DFT results

When hexagonal Nb2Ni3Ga in P6_3/mmc, No. 194 is calculated with DFT (r2SCAN), the incompressibility is 201 GPa. We ran DFT (r2SCAN) on hexagonal Hf2RuAl3(21-30) in P6_3/mmc, No. 194 and found that its E_surf is 2.0 J m⁻². When orthorhombic Hf4BeN2 in Cmcm, No. 63 is calculated with DFT (r2SCAN), the incompressibility is 193 GPa. We ran r2SCAN+rVV10 on tetragonal LiCuInGaTe4 in I-4, No. 82 and found that its density is 5.38 g/cm3, its formation energy with respect to competing phases is 11 meV per atom and its atomization energy per atom is 3.20 eV per atom. When trigonal Bi2Se(0001) in P-3m1, No. 164 is calculated with r2SCAN+rVV10, the E_surf is 0.3 J m⁻². We ran r2SCAN+rVV10 on orthorhombic BaCu3O4 in Cmmm, No. 65 and found that its incompressibility is 92 GPa. When a neutral Te-site vacancy (VTe) in rhombohedral NdAg3Te3 in R-3, No. 148 (Te-rich growth conditions) is calculated with r2SCAN+rVV10, the E_f is 2.1 eV. When Ba8La15ScO32 in R-3m is calculated with hybrid DFT (HSE06), the calculated E_gap is 4.8 eV.